α-cristobalite SiO₂(101) with OSiMe3 and OH coverages of 2.4 and 2.4 nm⁻², O atom (in a molecule with no bond to the surface; bonded to H and C; accepting an H bond from O, donating an H bond to O) of intact adsorbed EtOH, surface concentration Γ = 0.61 nm⁻² by r²SCAN+rVV10 (remark: one of several forms of this termination) → bond length O-H 0.97 Å, bond length O-C 1.44 Å, hydrogen-bond length from H to its acceptor (accepted from O) 1.70 Å, hydrogen-bond length from H to its acceptor (donated to O) 1.98 Å, height above the adsorbate-free surface's top heavy atom -1.9 Å